Computed values

We ran DFT-HSE06 on NbW3 (space group Immm) (at 6 GPa) and found that its calculated VBM–CBM gap is 0.00 eV.

When ZrAuCd4 (space group P6/mmm, No. 191) (keeping the ZrAuZn4 lattice) is calculated with DFT-r2SCAN, the electronic DOS in a window of about ±0.2 eV centered on the Fermi energy is 0.376 states/eV per atom.

We ran DFT-PBEsol on Ba2MgCaSe4 (space group P2/m) and found that its static k value is 16.6.

We ran PET-OMAD-S (machine-learned potential) on Hf2AlSiGe (space group Cm, No. 8) and found that its volume is 16.9 Å³/atom.

When CsKNaSb (space group P-3m1, No. 164) (uniaxial strain ∥ [11-20]: -4.5%) is calculated with DFT-PBEsol, the volume is 39.4 Å³/atom.

We ran DFT-r2SCAN on RbCdSbBr3Cl3 (space group P1, No. 1) (uniaxial strain ∥ [100]: +0.8%) (remark: without LO-TO splitting) and found that its ω_max(Γ) is 227 cm-1.

When Ca2BiBr (space group R-3m) (+2% uniaxial strain along [0001]) is calculated with DFT-PBEsol, the strain energy per atom is 0.963 meV per atom and the longitudinal stress in uniaxial tension (+) or compression (−) is 0.496 GPa.

We ran PBEsol+DMFT on MoSnSSe3 (space group P3m1, No. 156) (at 1.5 GPa) and found that its max. long-lived d moment (PM state) is 0.397 Bohr magnetons, its largest instantaneous d-shell magnetic moment is 1.919 Bohr magnetons and its m*/m_band is 1.346.

When Pt2RhAuZn2 (space group I4/mmm, No. 139) is calculated with DFT-PBEsol, the formation energy is -0.29 eV/atom.

When MgCd3S2Te2 (space group Pm, No. 6) is calculated with PET-OMAD-S (machine-learned potential), the frequency of the lowest Γ-point optical mode (negative values denote imaginary frequencies) is 26.22 cm-1.

We ran r2SCAN+SOC on IrB (space group Immm) and found that its volume is 11.1 Å³/atom.

When Au2AgZn4 (space group R-3m, No. 166) is calculated with DFT (LDA), the electronic DOS in a window of about ±0.2 eV centered on the Fermi energy is 0.263 states/eV per atom.

We ran r2SCAN+SOC on AcLaTl2Se2S2 (space group P2/m, No. 10) and found that its volume is 31.9 Å³/atom.

When LaInSeS (space group Pm, No. 6) is calculated with MACE-MPA-0 (machine-learned potential) (remark: without LO-TO splitting), the ω_max(Γ) is 177 cm-1.

We ran DFT-HSE06 on ZnHfN2 (space group I41/amd, No. 141) and found that its calculated minimum direct band gap is 2.888 eV.

We ran DFT (LDA) on zinc tin antimonide (ZnSnSb2) (space group I-42d, No. 122) (biaxial ε∥ = +2.4%, (001) plane) and found that its strain energy per atom is 7.600 meV per atom and its mean in-plane stress σ∥ (positive = tensile) is 1.683 GPa.

When Cu2InSb2 (space group P-3m1, No. 164) is calculated with DFT-HSE06, the K0 is 61 GPa.

We ran optB88-vdW on B19 WIr and found that its electronic DOS in a window of about ±0.2 eV centered on the Fermi energy is 0.648 states/eV per atom and its mean Fermi velocity ⟨vF⟩ is 5.691 10⁵ m/s.

When Zn4SSeTe2 (space group Amm2, No. 38) is calculated with PET-OMat-S (machine-learned potential), the volume is 25.6 Å³/atom.

We ran SG4 on Al4As3Sb (space group P3m1, No. 156) and found that its K0 is 67 GPa.

We ran r2SCAN+D3(BJ) on PtSSe (space group P3m1) (at 2 GPa) and found that its frequency of the lowest Γ-point optical mode (negative values denote imaginary frequencies) is 31.72 cm-1.

When Ba3S2Te (space group P-3m1, No. 164) is calculated with r2SCANh, the calculated VBM–CBM gap is 2.30 eV.

When famatinite-type InGa3N4 is calculated with DFT-PBEsol (remark: without LO-TO splitting), the ω_max(Γ) is 648 cm-1.

When YCu4Zn2 (space group I4/mmm, No. 139) (biaxial ε∥ = +1.5%, (001) plane) is calculated with SevenNet-0 (machine-learned potential) (remark: without LO-TO splitting), the ω_max(Γ) is 250 cm-1.